Computed values

formula & system & functional & remark & energy relative to the average O site (charge +1) [eV] \\
\hline
interstitial hydrogen in amorphous indium tin zinc oxide (In:Sn:Zn = 3:1:2) & mean over O sites coordinated by 2 In and 2 Zn & r2SCAN & a learned potential made the glass; not checked against measurements & -0.07 \\